{"compound": "bare iridium(111) versus amorphous SiO2, OH coverage 4.1 nm⁻²", "system": "initial uptake of (cyclopentadienyl)tris(dimethylamido)hafnium with no inhibitor, P_prec = 10 Pa", "method": "transition-state theory on rev-vdW-DF2//r2SCAN+rVV10 (no better than guessing on published processes)", "remark": "this method missed its lab check on sticking probabilities; first steps on ideal surfaces, not a film's selectivity; one patch of a glass that a learned potential made; the slab has a lower form; this approach missed its lab check on selectivity; uptake on Ir(111) may be too high", "log10 of the uptake rate on Ir(111) over that on SiO2 (150 °C)": 0.0, "log10 of the uptake rate on Ir(111) over that on SiO2 (250 °C)": 0.0, "log10 of the uptake rate on Ir(111) over that on SiO2 (350 °C)": 0.0}